Computed values

RuAl (CsCl structure) Σ3 (111)[11̄0] STGB containing Ag substituted for Ru, 3.24 solute atoms per nm² by LAK + Landauer transport (remark: the same calculation in r2SCAN missed its lab check on pure metals' clean boundaries; the solute hardly binds there; the solute's site lies off the boundary plane; may not be converged) → RA_doped − RA_clean 0.22 fΩ m², RA product 1.75 fΩ m², electron reflection coefficient R (mean) 70.8 %, area-normalised Landauer conductance, G/A 0.4049 ×10¹⁵ S/m²
Al₂AsSb [No. 115], point defect Zn_Al, an ordered alloy by DD-RSH-CAM (remark: a further charge may be stable; this method missed its lab check) → q_max (stable charge states) 0.00 e, lowest charge state that is stable -1 e
orthorhombic (Pca2_1) Hf₀.₅Zr₀.₅O₂(001) ferroelectric capacitor with Ta-terminated TaN(111) electrodes at zero bias, 8 cation planes thick, ordered alloy, rock-salt TaN strained to fit the film, abrupt single-domain model, polarization counted from cubic fluorite, with 1/2 F added for each outermost cation at its top interface, polarized away from the top interface by r²SCAN+rVV10 (remark: not checked against measurements) → mean out-of-plane polar shift between the cation and anion sublattices in the bulk 0.29 Å
isolated Hf atom on substrate-free 1H-WSe₂ single layer with a same-side Se vacancy pair on nearest-neighbour sites of the upper face, at the transition state for passing through by r²SCAN+rVV10 → distortion energy of the sheet 3.48 eV
Si(SiH₃)F₂-H + H₂O₂ + HF reaction in water oxidizing the Si-H bond (silicon cluster model), 3 further explicit waters, etchant at 1 mol/L, its parts already together, multistep oxidation by r²SCAN-D4/SMD//B3LYP-D4 (remark: this method missed its lab check) → Gibbs free energy barrier at 25 °C (largest rise from the reactants or any preceding minimum) 39.3 kJ mol⁻¹, log10 of the Eyring rate constant per bond (s⁻¹) at 25 °C and 1 M preassociated etchant 5.9
monoclinic HfO₂, Ti_Hf-Nᵢ complex, net spin 1 μB at charge +2 and 0 μB at charge +1 by DD-r²SCAN (remark: a lower electronic state was found; the host also self-traps holes; such barriers missed their lab check, and real ones can be far lower) → classical barrier for hole capture at charge state +1 (configuration-coordinate diagram) 0.07 eV, Marcus barrier for hole capture in charge state +1 0.01 eV
surface reaction CoCl₂* → CoCl* + Cl* over Si-terminated CoSi₂(111) with a preadsorbed Cl density of 9.0 per nm², 1.12 nm² cell by RPBE//rev-vdW-DF2 (remark: the saddle has no imaginary mode on a rigid slab; the surface itself rearranges; the layer rearranges into a higher form than its reference, and a lower one may exist; may include a further rebuilding of the surface; the saddle is mainly another motion than the bond's breaking) → ΔETS relative to the clean surface (gas-phase reference for both) 3.88 eV
amorphous Ga-Zn mixed oxide with a molar Ga-to-Zn ratio of 2:1, O atom (neighbours Ga at 1.86 Å (which has 3 O), Zn at 1.92 Å (4 O), Ga at 1.94 Å (5 O); 4.65 Å from the defect) at an O vacancy holding one H (charge 0; as H on metal; the missing O was bonded to 3 Ga; nearest metals Ga at 2.2 Å, Ga at 2.3 Å, Ga at 2.4 Å, Ga at 2.7 Å and Zn at 3.0 Å) by HSE06 on r²SCAN geometries (remark: a learned potential made the glass; this form is never the stable one in HSE06) → s-like net spin within the atom's PAW radius 0.009 electrons, p contribution to the atom's net spin in its projector augmented-wave (PAW) sphere 0.089 electrons
substitutional Co on Ti sites at the (131) twin boundary of C54-TiSi₂, substituting on the most open Ti site, one solute atom per 0.73 nm², with a the shortest axis and c the longest by DFT (r2SCAN) (remark: not checked against measurements) → energy of the segregated solute minus that of the solute on a substitutional site in bulk TiSi₂ -0.66 eV
H interstitial in amorphous In-Al-O (In:Al = 2:1), charge -1, with H bonded to In at 1.78 Å, and 2.64 Å from the nearest O by DFT (r2SCAN) (remark: a learned potential made the glass; this method's wavenumbers just missed their lab check) → frequency of the highest harmonic H mode 1606 cm^-1, net Bader charge of H -0.44 e
a-InGaZnO₄ terminated by OH at an areal density of 6.9 nm⁻², band of the Ga-O stretch of OH bonded to Ga and W (mixed with the antisymmetric W-F stretch of F bonded to W; Ga-F stretch of F bonded to Ga and W; one mode per cell) at the reacting site after the step O-H* + WF6 → O-WF5* + HF, 1.2 nm² cell by rev-vdW-DF2 (remark: one small patch, and a learned potential made the glass; the product may have lower forms) → mean bond distance of the stretching bonds 1.981 Å
amorphous Ga-Zn mixed oxide with a molar Ga-to-Zn ratio of 1:5, O atom (neighbours Zn at 1.94 Å (which has 4 O), Zn at 1.95 Å (3 O), Zn at 2.00 Å (4 O), Zn at 2.09 Å (5 O); 3.69 Å from the defect) at an O vacancy holding one H (charge 0; as H on metal; the missing O was bonded to 5 Zn; nearest metals Zn at 2.0 Å, Zn at 2.2 Å, Zn at 2.2 Å, Zn at 2.4 Å and Zn at 2.5 Å) by HSE06 on r²SCAN geometries (remark: a learned potential made the glass; it may ionize in a larger cell; this form is never the stable one in HSE06) → s-like net spin within the atom's PAW radius 0.008 electrons, p contribution to the atom's net spin in its projector augmented-wave (PAW) sphere 0.049 electrons
a Si dangling bond (backed by two Si and one O) near the interface of HfSiO4 on Si(001), 0.6 Å into the Si from interface 2, the lower (001) face of Si against HfSiO4, total charge 0, reaction: Si• + HCl → Si-Cl + H by hybrid DFT (HSE06) (remark: one path at one site in one model; an end point may not be fully relaxed; not checked against measurements) → reaction energy referenced to isolated reactants, with the products fully separated 0.93 eV
AlAs₈Ga₇ [No. 216], point defect Sn_Ga, an ordered alloy, on the 4a site with 4 As neighbours at a mean 2.46 Å, with the pure elements as reservoirs by r²SCAN with HSE06 band edges (remark: not checked against measurements) → formation energy with the Fermi level at midgap 1.00 eV, ground-state defect charge for EF − EV = Eg/2 1 e
amorphous In-Ga oxide (In:Ga = 3:1), O atom (neighbours Ga at 1.92 Å (which has 4 O), Ga at 2.00 Å (5 O), In at 2.32 Å (6 O), In at 2.34 Å (6 O); 2.5 Å from the defect) at an O vacancy (charge +2; the missing O was bonded to 3 In and 1 Ga; nearest metals In at 2.0 Å, In at 2.0 Å, Ga at 2.2 Å, In at 2.6 Å and Ga at 3.7 Å), 1 eV broadening, energy scale calibrated to ZnO's measured peak by LAK with a full core hole on r²SCAN geometries (remark: such values missed their lab check; a learned potential made the glass) → oxygen K-edge photoabsorption onset (defined by σ reaching 0.25 Mb) 532.06 eV, absorption-weighted mean photon energy ⟨E⟩ at the O K edge from 528 to 548 eV 538.32 eV, O K-edge XAS peak position (1st of 2 peaks) 533.8 eV, O K-edge XAS peak position (peak 2 of 2) 538.7 eV
hydroxylated hexagonal La2O3(0001), with 10.0 OH per nm², reaction O-H* + TiCl4 → O-TiCl3* + HCl (first ligand exchange), 1.20 nm² cell by HSE06-D3(BJ)//r²SCAN+rVV10 (remark: not checked against measurements) → energy of reaction between isolated reactants and isolated products -1.85 eV, ΔE_rxn from the separated reactants to the separated products, at the most favourable site found -2.78 eV, reaction energy ΔE, separated reactants → adsorbed products (before desorption) -2.02 eV, desorption energy of the gas-phase product 0.17 eV
zinc-blende SZn, point defect Re_Zn by hybrid DFT (HSE06) → photoluminescence linewidth at 300 K for recombination of a conduction-band electron with the defect in charge state +2 0.31 eV
amorphous SiO₂ with fluorine, reconstructed, one impact of a neutral 25 eV F atom, incident along the normal, on a line that passes 0.56 Å from F 1.4 Å below the top and 0.92 Å from Si 2.3 Å below the top, slab at 0 K, depths below the host's highest atom, negative above it by r²SCAN molecular dynamics (remark: one trajectory, not a mean; a learned potential made the glass) → slab kinetic energy at 0.6 fs 0.00 eV, slab kinetic energy at 4.5 fs 0.00 eV, slab kinetic energy at 8.5 fs 0.02 eV, slab kinetic energy at 13.8 fs 5.60 eV, slab kinetic energy at 21.3 fs 17.22 eV, slab kinetic energy at 29.9 fs 14.60 eV
binding of C₆H₆O₃ to [MoO₄]²⁻ in water to give [MoO₃(C₆H₅O₃)(OH)]²⁻, ligand, in any protonation state: maltolate by PBE0-D3(BJ)/SMD//B3LYP-D4 with 12 explicit outer waters (remark: not checked against measurements, and ωB97M-V/SMD's mean absolute error on binding constants is 2.5 log units) → log10(Keq) at T = 25 °C -3.6
amorphous In-Ga-Zn oxide (In:Ga:Zn = 2:1:2), Ga atom (bonded to 4 O; to 5 O without the defect; 3.29 Å from the defect) at interstitial H (charge -1; as a hydroxyl; nearest metals Zn at 2.3 Å, Zn at 2.4 Å, In at 2.4 Å, Zn at 2.5 Å and Ga at 3.3 Å) by DFT (r2SCAN) (remark: not checked against measurements; a learned potential made the glass; it may ionize in a larger cell; metals trap two of the electrons, and in HSE06 such forms are almost never as stable as charge +1; without the cell's charged background, about 0.2 eV higher per unit of positive charge; with the core hole its sign may differ) → Ga 1s XPS binding energy shift (initial-state approximation) referenced to the mean of all Ga sites in the defect-free film 0.23 eV, change in the atom's initial-state Ga 1s binding energy on introducing the defect 0.30 eV
MoSSe bilayer halfway between AbA BcB and AbA CaC stacking, lower layer Se-Mo-S and upper layer S-Mo-Se from the bottom, under a vertical pressure of 4 GPa, sites lettered from the bottom, anions in capitals by rev-vdW-DF2 (remark: not checked against measurements; sensitive to the choice of valence shells) → energy (enthalpy) difference with respect to the AbA BcB configuration 41.46 meV per unit cell, interlayer spacing d (between the facing atomic planes) 2.759 Å
acid hydrolysis of the Si–C bond in the low-k organosilicate cluster model Si(OH)₃-CH₃ by aqueous H₃O⁺, 2 further explicit waters, etchant at 1 mol/L, dissociative path by DLPNO-CCSD(T)/CBS//B3LYP-D4 plus ωB97M-V/SMD solvation (remark: this method missed its lab check; probably too high, as the hydronium must stay beside the bond) → free energy of the pre-reaction complex with respect to the isolated reactants at 25 °C 25.0 kJ mol⁻¹, Gibbs energy of the first transition state relative to the separated reactants (Si-C breaks and H transfer, 25 °C) 170.8 kJ/mol, Gibbs energy of the first intermediate relative to the separated reactants (with the bond broken and nothing in its place, 25 °C) 129.5 kJ/mol, ΔG(separated reactants → intermediate 2) at 25 °C (bond cleavage with no replacement) 142.4 kJ mol⁻¹, Gibbs free energy at 25 °C of the 3rd activated complex (Si-O bond making plus 2 hydrogen transfers) minus that of the isolated reactants 150.3 kJ mol⁻¹, relative Gibbs energy of the post-reaction complex (25 °C, separated reactants as zero) -55.0 kJ mol⁻¹
GaN [No. 186], substitutional Li on the Ga site at a pure-edge threading dislocation (b = a), Burgers vector 1/3⟨11-20⟩, line along [0001], glide plane (1-100), core structure: 5/7 ring, one defect per 10.4 Å of line by DFT (r2SCAN) (remark: this method missed its lab check in Si) → dislocation binding energy (positive = attractive), EF at 51% of the gap above the VBM, charge 0 at the core and -2 in the bulk 2.54 eV, binding energy to the dislocation in charge state 0 (positive = attractive) 3.99 eV, binding energy to the dislocation in charge state -2 (positive = attractive) 0.97 eV
bixbyite In₂O₃ [No. 206], C_O-Hᵢ complex, charge 0, spin 1/2, about C1 symmetry, nucleus: In with 5 O at 2.15 to 2.26 Å, 1 C at 2.16 Å and 1 H at 2.41 Å, 2.16 Å from the atom with the most spin by r²SCAN on HSE06 geometries (remark: this charge is never the stable one) → NQCC of ¹¹⁵In -294 MHz, Voronoi atomic spin population ρ 0.010 electrons
ScAl [Pm-3m], free-standing 1.36 nm diameter [110] nanowire, 36 atoms per repeat, as Al18Sc18, 300 K, current along the wire by RPBE on rescaled r²SCAN geometries (remark: not checked against measurements; functionals differ widely on its moments) → conductance in the ballistic limit 4.09 G₀, G_ballistic/A 0.214 ×10¹⁵ S/m², per-area ballistic conductance ratio (G/A)/(G/A)_bulk 0.552, conductivity ratio σ/σ_bulk assuming equal, constant relaxation times 0.194, relative contribution of the majority spin channel to the total ballistic conductance 54 %
(0001) surface of β-Si₃N₄ bearing 6.0 NH₂ and 6.0 NH per square nanometer, band of the C-C stretch of CH3 bonded to C (mixed with the antisymmetric Si-N stretch of NH bonded to two Si; the higher in wavenumber of 2 such; one mode per cell) at the reacting site after the step Ru(dmbd)(CO)3 → Ru(dmbd)(CO)2* + CO (dmbd = 2,3-dimethylbutadiene), 1.5 nm² cell by DFT-PBEsol (remark: the product may have lower forms) → mean bond distance of the stretching bonds 1.496 Å
precursor complex for the gas-phase RhCl(PF₃)₂ + SiCl₂ → Rh(SiCl₃)(PF₃)₂ insertion, singlet by ωB97X-D3(BJ) → entropy relative to the separated reactants at 298 K and 1 bar -183.7 J/(mol K), length of the extra rhodium-chlorine bond connecting the two reaction partners 2.41 Å, Rh-Cl Mayer bond order (extra bond between the reactants) 0.50, net charge of the first reactant fragment from Hirshfeld population analysis 0.11 e
zinc-blende AlAs, point defect Ni_Al, neutral, 3 unpaired electrons, 1e20 defects/cm³ by PBEsol (partly with r²SCAN force constants) + T-matrix and Boltzmann transport (remark: the same calculation in r2SCAN missed its lab check; leaves out scattering by the defect's spin or reorientation) → mean phonon-defect scattering rate τ⁻¹ at a frequency of 0.5 THz 0.018 ns⁻¹, mean phonon-defect scattering rate τ⁻¹ at a frequency of 1 THz 0.30 ns⁻¹, mean phonon-defect scattering rate τ⁻¹ at a frequency of 1.5 THz 1.6 ns⁻¹, mean phonon-defect scattering rate τ⁻¹ at a frequency of 2 THz 8.3 ns⁻¹, mean phonon-defect scattering rate τ⁻¹ at a frequency of 3 THz 36 ns⁻¹, mean phonon-defect scattering rate τ⁻¹ at a frequency of 4 THz 44 ns⁻¹
bare MgO(100), C atom (in CH3; bonded to 3 H, and to Mg of the surface) of the adsorbed product of the step AlMe3 → AlMe2* + Me*, coverage 0.71 per nm² by r²SCAN ΔSCF on r²SCAN+rVV10 geometries (remark: not checked against measurements; the product may have lower forms) → C 1s binding energy shift relative to C bonded to 3 H and Al in gas-phase trimethylaluminum -3.61 eV, C 1s core-electron binding-energy shift excluding final-state relaxation, relative to C coordinated by 3 H and Al in gas-phase AlMe₃ -2.47 eV, final-state effect on the carbon 1s binding-energy shift relative to carbon bonded to 3 H and Al in gas-phase TMA -1.14 eV
Si dangling bond (backed by two Si and one Ge) with added NH2 near the interface of SiO2 on Si0.5Ge0.5(001) strained to Si, 0.8 Å into the Si0.5Ge0.5 from interface 2 by DFT (r2SCAN) (remark: one site in one model; shallow levels aren't counted; a lower structure may be missing; its depth differs with its charge) → equilibrium defect charge state across the full band gap of Si₀.₅Ge₀.₅ 0.00 e
product complex for the gas-phase ligand-exchange reaction TaH₃I₂ + AlH₃ → TaH₄I + AlH₂I, singlet by ωB97X-D3(BJ) → H-Al Mayer bond order (extra bond between the reactants) 0.53, net charge of the first reactant fragment from Hirshfeld population analysis -0.11 e
AlF₃ (amorphous), reaction Al* + CO(g) → Al(CO)* at a top Al atom (originally bonded to 5 F), 1.39 nm² cell by r²SCAN+rVV10 (remark: not checked against measurements; a state may be metastable; one site of one small amorphous model) → ligand-uptake reaction energy -0.12 eV